Simulation summary

## rock-salt ZnS (space group Fm-3m)
DFT-LDA results
remark: doubtful: it includes the strain energy of another functional's geometry
E$_{f}$: -0.62 eV atom⁻¹
experiment: ZnS (β, F-43m): formation enthalpy = -203 kJ/mol